Crystal, Space group, Theory, Remark, Result
In₂BaTe₄, Cccm, the RPA on formation and cohesion (on r2SCAN's orbitals), -, RPA atomization energy per atom 3.17 eV/atom; random-phase-approximation (RPA) formation energy -0.94 eV/atom
TiSi₇C₈(11-20), P3m1, DFT (r2SCAN), -, surface energy σ 2.51 J m-2
ZrLiON, Cmcm, r2SCAN+rVV10, -, modulus of rigidity (G) 61 GPa; E-modulus 159 GPa
BaLaMnF7, P-1, r2SCAN+U, the magnetic order is undecided, magnetic moment 0.50 μB/atom
Ga₂RhMn, P4/mmm, DFT (r2SCAN), -, modulus of rigidity (G) 59 GPa; E-modulus 153 GPa
AlMn₂O₂F₃, Cm, r2SCAN+U, -, V/N 11.8 Å³/atom
BiSeO₂, Pc, r2SCAN+rVV10, -, heat of formation -1.05 eV/atom
MoNiCa₂O₆, Cmc2₁, r2SCAN+U, -, heat of formation -2.33 eV/atom